DFT results

| compound | symmetry | method | result |
|---|---|---|---|
| K₂NaIBr₆ | P1̄ | r2SCAN+rVV10 | potassium 3p occupation number per atom 6.0; centroid of the occupied K 3p PDOS (E_VBM = 0) -12.35 eV; iodine 5p occupation number per atom 4.2; bromine 4p occupation number per atom 5.5; centroid of the occupied Br 4p PDOS (E_VBM = 0) -1.43 eV |
| Sr₂Ag₃In₄Ga | P4̄m2 | r2SCAN meta-GGA | real permittivity ε′ at 633 nm -13; Im(ε) at 633 nm 14 |
| Hf₄ZnGe | P4/mcc | r2SCAN meta-GGA | bare conduction-electron plasma energy Ep 3.30 eV; minimum principal-axis bare plasma energy ħω_p,min 2.75 eV; energy of the lowest plasmon mode 16.97 eV; solar absorptance of an opaque sample 45 %; visible transmittance T_vis at a film thickness of 10 nm 29 %; spectral width of the hyperbolic regime 0.00 eV |
| CaTm2S4 | Pnma | r2SCAN meta-GGA | stiffness coefficient c11 116 GPa; stiffness coefficient c12 41.3 GPa; stiffness coefficient c13 52.5 GPa; stiffness coefficient c22 153 GPa; stiffness coefficient c23 34.4 GPa; stiffness coefficient c33 115 GPa |
| RbCoNpN₃ | P1̄ | r2SCAN meta-GGA | net spin moment 0.00 μB/atom |
| Ca₂RhCuIn | Imm2 | r2SCAN meta-GGA | first-neighbor distance r(Rh–Cu) 2.56 Å; first-neighbor distance r(Rh–In) 2.68 Å; first-neighbor distance r(Ca–Cu) 3.07 Å |
| AuGaSn | P1̄ | r2SCAN meta-GGA | absorption cross section per unit volume of a small sphere in water from 400 to 700 nm 9.2 μm²/μm³; absorption cross section per unit volume of a small sphere in water from 700 to 1350 nm 3.0 μm²/μm³ |
| CaLa₄Pt₄ | I4/m | r2SCAN meta-GGA | ε2^inter(0.5 eV) 45; ε2^inter(0.75 eV) 31; ε2^inter(1 eV) 26; ε2^inter(1.25 eV) 28; ε2^inter(1.5 eV) 28; ε2^inter(2 eV) 11 |